First-principles data

| formula | case | method | remark | quadrupole coupling C_Q of ¹⁷O [MHz] |
|---|---|---|---|---|
| amorphous In-Zn oxide (In:Zn = 1:5) | O atom (bonded to 4 Zn; 2.79 Å from the defect) at interstitial H (charge -1; as H on metal; nearest metals Zn at 1.7 Å, Zn at 1.8 Å, Zn at 2.2 Å, Zn at 2.7 Å and Zn at 2.7 Å) | HSE06 on r²SCAN geometries | such values missed their lab check; a learned potential made the glass; usually not the lowest form at this charge | 1.48 |